| compound | space group | system | functional | remark | result |
|---|---|---|---|---|---|
| W2TiMoTe8 (tungsten titanium molybdenum telluride) | P-6m2 | neutral point defect Te_i, 36 atoms per supercell, pure elements as reference | r²SCAN+rVV10+SOC | doubtful: it includes the strain energy of another functional's geometry | defect formation energy 1.75 eV |
| Ti5CuAl4 | P4/mmm | - | DFT-PBEsol | - | E_form -0.35 eV per atom |
| Sr2Zr2Sb2OF2 | I4/mmm | neutral point defect F_i, 36 atoms per supercell, pure elements as reference | DFT-HSE06 | doubtful: it includes the strain energy of another functional's geometry | defect formation energy -3.18 eV |
| Sr3Ta2O7 (strontium tantalum oxide) | I4/mmm | neutral point defect B_i, 24 atoms per supercell, pure elements as reference | DFT-HSE06 | doubtful: it includes the strain energy of another functional's geometry | defect formation energy 0.61 eV |
| ordered Cd0.75Zn0.25Te0.25Se0.75 | Cm | - | DFT-HSE06 | doubtful: it includes the strain energy of another functional's geometry | mixing energy relative to Cd3ZnTe4 and Cd3ZnSe4 in the I-42m structure 9.097 meV/atom |
| La3Cu4Zn7 intermetallic | C2/m | neutral point defect V_La (site 1 of 2), 28 atoms per supercell, pure elements as reference | DFT-r2SCAN | - | defect formation energy 2.74 eV |
| MgHg2S3 (magnesium mercury sulfide) | Cmc21 | - | DFT-PBEsol | - | volume 24.4 Å³/atom |
| Co2Ni2Cu intermetallic | P-3m1 | - | DFT-PBEsol | - | electronic DOS in a window of about ±0.4 eV centered on the Fermi energy 0.959 states/eV per atom; spin polarization P close to the Fermi level -51.16 %; maximum local spin moment 1.658 Bohr magnetons |
| ZrPt4S5Se5 | Cm | sheet, 1-layer-thick film | HSE06+D3(BJ) | - | me* 0.52 m0 |
| Mg6RhAg | I4/mmm | (100) surface, 11.4 Å film | DFT-PBEsol | - | electronic DOS in a window of about ±0.2 eV centered on the Fermi energy 0.436 states/eV per atom |
| K3CrH6 (potassium chromium hydride) | Fm-3m | - | r²SCAN+rVV10 | - | me* 0.72 m0 |
| AlB2-type YB2 | - | (10-11) slab, 6.8 Å thick film | DFT-HSE06 | - | electronic DOS in a window of about ±0.2 eV centered on the Fermi energy 0.304 states/eV per atom |
| U2SiGeO7N | P1 | near configuration | PBEsol+SOC | doubtful: the moment doesn't fit the electron count, so bands are partly filled on this k-mesh | net magnetic moment of the simulation cell (spin only) 4.772 Bohr magnetons; maximum local spin moment 1.372 Bohr magnetons; magnitude of the largest atomic orbital magnetic moment 1.790 Bohr magnetons |
| ordered InTe0.5Se0.375S0.125 | P3m1 | point defect Br_Te (site 1 of 4), substituted fraction x = 1/12 | r²SCAN+D3(BJ)-ATM | doubtful | substitution energy E_sub 0.23 eV |
| LaPtCu4 intermetallic | F-43m | neutral point defect V_Cu, 24 atoms per supercell, pure elements as reference | DFT-r2SCAN | - | defect formation energy 0.53 eV |
| Ti2WMn3 intermetallic | P4/mmm | - | SevenNet-l3i5 (machine-learned potential) | - | E_form -0.22 eV per atom |
| La2Pd4P3 | I-4m2 | (100) surface, 8.3 Å film | DFT-HSE06 | - | electronic DOS in a window of about ±0.2 eV centered on the Fermi energy 0.395 states/eV per atom |
| Ag3AsS4 | Pmn21 | W substituting for Ag (site 2 of 2), 1 in 12 | MACE-MPA-0 (machine-learned potential) | - | substitution energy E_sub -1.15 eV |
| WP4 (tungsten phosphide) | C2/c | point defect As_P (next to 2 P and 2 W), substituted fraction x = 1/24 | DFT-PBEsol | - | substitution energy E_sub 0.68 eV |
| WPd12Sn3 intermetallic | P4/mmm | neutral point defect W_Sn (site 2 of 2), 32 atoms per supercell | DFT-r2SCAN | - | average outward displacement of the defect's nearest neighbors -0.054 Å; maximum atomic displacement in the host lattice 0.092 Å |
| Pb3Sn2STe4 | R3m | - | DFT-PBEsol | - | GH 27.87 GPa; VRH-averaged elastic modulus E 69.97 GPa; C11 82.65 GPa; C12 24.90 GPa; C13 36.60 GPa |
| SrTiF6 (strontium titanium fluoride) | Fm-3m | (110) slab, 9.1 Å thick film | DFT-PBEsol | - | ionization potential 7.93 eV |
| MgFeCr4O8 (magnesium iron chromium oxide) | Imm2 | neutral point defect V_Cr (site 1 of 2), 28 atoms per supercell, pure elements as reference | DFT-HSE06 | doubtful: it includes the strain energy of another functional's geometry | defect formation energy 5.89 eV |
| Y2RhPt5 intermetallic | Pbam | neutral point defect H_i, 32 atoms per supercell, pure elements as reference | DFT-r2SCAN | - | defect formation energy -0.18 eV |
| ordered MgGe0.5Si0.5O3 | P21/c | (010) slab, 7.6 Å thick film | DFT-r2SCAN | - | ionization potential 6.64 eV |
| MgZrPtAg intermetallic | F-43m | (110) slab, 4.6 Å thick film | r²SCAN+SOC | doubtful: it includes the strain energy of another functional's geometry | surface energy 1.32 J m⁻² |
| Pb3SSe2 | P-1 | P substituting for Se (site 1 of 2), 1 in 8 | DFT-HSE06 | doubtful | substitution energy E_sub 2.00 eV |
| NaYSSe | R3m | (11-20) surface, 4.0 Å film | HISS | - | computed smallest valence-to-conduction band gap at the same k-point 4.160 eV |
| La2Ni4GeP3 | Cmm2 | point defect Sb_P (site 3 of 3), substituted fraction x = 1/9 | DFT (LDA) | - | electronic DOS in a window of about ±0.4 eV centered on the Fermi energy 0.485 states/eV per atom |
| ordered Ga0.5Al0.5P0.25As0.75 | Fmm2 | neutral point defect V_Al, 40 atoms per supercell, pure elements as reference | MACE-MPA-0+D3(BJ) (machine-learned potential) | - | defect formation energy 3.25 eV |
| Y3NiZn2Al3 intermetallic | P-62m | - | DFT-PBEsol | - | E_form -0.55 eV per atom |
| SrHf3N4 (strontium hafnium nitride) | P63/mmc | neutral point defect V_N (3-fold site), 48 atoms per supercell, pure elements as reference | DFT-PBEsol | - | defect formation energy 3.86 eV |